[r²SCAN] Zr5AsP4 in Immm: ε2 at 0.5 eV excluding the intraband (Drude) term = 51, ε2 at 0.75 eV excluding the intraband (Drude) term = 22, ε2 at 1 eV excluding the intraband (Drude) term = 15, ε2 at 1.25 eV excluding the intraband (Drude) term = 11, ε2 at 1.5 eV excluding the intraband (Drude) term = 8.4, ε2 at 2 eV excluding the intraband (Drude) term = 7.4
[r²SCAN] Sr2AgN in Cmcm: ε2 at 3 eV excluding the intraband (Drude) term = 6.3, ε2 at 5 eV excluding the intraband (Drude) term = 3.0